DFT results

BaZr0.905Ti0.095O3 in Pm-3m, random solid solution; r²SCAN; average Zr–O bond length 2.10 Å; average Ti–O bond length 2.01 Å
SrGa2Si2O8 in C2/c, La_{Sr} center; r2SCAN with HSE06 band edges; N_unpaired (q = +1) 0.00; N_unpaired (q = 0) 1; N_unpaired (q = -1) 0.00
kesterite Cu2BeSnSe4, Sb_{Sn} center; r2SCAN with HSE06 band edges; zero-phonon line energy E_ZPL for capture of a hole by the defect with charge 0 0.64 eV; Franck-Condon shift dFC for capture of a hole by a center of charge 0 0.10 eV; luminescence band maximum for radiative capture of a hole by the defect with charge 0 0.55 eV; FWHM at 300 K of the luminescence from hole capture by a centre of charge 0 0.17 eV
HIO3 in P212121, (101) surface, ending in O over O; r2SCAN+rVV10; vertical relaxation of surface oxygen (negative towards the centre of the slab) 0.00 Å
ordered CdTe0.75Se0.25 in Pmm2, Se_{Te} center, Wyckoff position 2g (0, 0.26, 0.76), chemical potential limit giving the lowest defect formation energy; r2SCAN+rVV10 with HSE06 band edges; energy of formation for net charge 0 with the electron chemical potential at the VBM 0.04 eV
monoclinic Ga2O3, Mg_{Ga}-Ge_{Ga}; r²SCAN; pair binding energy (positive if bound) for (Ge_{Ga}-Mg_{Ga}) (q = +1) formed from Ge_{Ga} (q = +1) + Mg_{Ga} (q = 0) 0.17 eV; pair binding energy (positive if bound) for (Ge_{Ga}-Mg_{Ga}) (q = 0) formed from Ge_{Ga} (q = +1) + Mg_{Ga} (q = -1) 0.48 eV
Zn2SnSiP4 in I-4, vanadium-on-tin substitution, at the chemical potential limit most favorable to the defect; r2SCAN with HSE06 band edges; formation energy with the Fermi level at midgap 1.24 eV
3R graphite (C), germanium dissolved at low concentration; r2SCAN+rVV10 (remark: it replaces C); heat of solution ΔH_sol from the pure element 5.71 eV; solution energy at the solubility limit 5.71 eV; volume change 10.3 Å³ per solute atom; binding energy Eb of the most strongly bound adjacent solute–vacancy pair 7.49 eV
Sr2BiGaO6 in I4/m, (110) surface, terminated by half a plane of Sr2O2 over O; r²SCAN; filled surface-state position with respect to the VB maximum 0.37 eV; tensile surface stress τ averaged over in-plane directions 1.5 N/m
theta-Al2O3, V_{Al}-N_{O}; PBE0 (remark: N_O–v_Al(+2) can rearrange into a lower defect; N_O–v_Al can rearrange into a lower defect; the host may rearrange around v_Al(+1)); pair binding energy (positive if bound) for (N_{O}-V_{Al}) (q = +2) formed from N_{O} (q = +1) + V_{Al} (q = +1) 5.38 eV
C30H28CuN8O6S2 in P-1, (010) surface, terminated by S over C, N, H (out of H2N), Cu, C, HN (out of H2N) and C, from the bulk band edges; r2SCAN+rVV10; electron affinity (EA) 4.8 eV
BaSnF6 in R-3, Al on Sn's site; r2SCAN with HSE06 band edges (remark: further charges may be stable); (0/-) level relative to the valence band maximum 3.33 eV; (0/-) level's depth below the conduction band minimum 4.51 eV
In2TeO6 in P321, F on O's site, site 6g at 0.13 0.59 0.27, in the growth that favours it most; r2SCAN with HSE06 band edges (remark: further charges may be stable); formation energy with the Fermi level at midgap -0.54 eV
ordered MgTe0.75S0.25 in Pmn21, Mg_{i} center; r2SCAN+rVV10 with HSE06 band edges (remark: further charges may be stable); zero-phonon line energy E_ZPL for capture of a hole by the defect with charge +1 2.20 eV; Franck-Condon shift dFC for capture of a hole by a center of charge +1 0.62 eV; mean phonon energy Eph for capture of a hole by the +1 charge state 25 meV; S (Huang–Rhys, lower bound) for h⁺ capture at q = +1 25.3; classical barrier for nonradiative hole capture in charge state +1 1.01 eV; luminescence band maximum for radiative capture of a hole by the defect with charge +1 1.58 eV
SrFe3(P2O7)2 in P21/c, (010) surface, terminated by O (out of FeO2) over O, P, O, FeO (out of FeO2) and O; r2SCAN+U; local magnetic moment of the topmost Fe atoms 3.38 μ_B
rhodonite (MnSiO3), (1-11) surface, terminated by O (out of MnO2) over Mn (out of MnSiO2), O (out of MnO), Mn (out of MnO), SiO2 (out of MnSiO2), O, MnO (out of MnO2) and MnSiO, from the bulk band edges; r2SCAN+U; ionization potential (IP) 5.8 eV